DFT results

r²SCAN predicts that copper zinc hafnium sulfide (Cu2ZnHfS4) (I-42m) (-0.8% equibiaxial strain in (001)) has a total (electronic + ionic) dielectric constant of 10.0. AM05 gives beryllium peroxide (BeO2) (Pa-3) a total (electronic + ionic) dielectric constant of 13.1.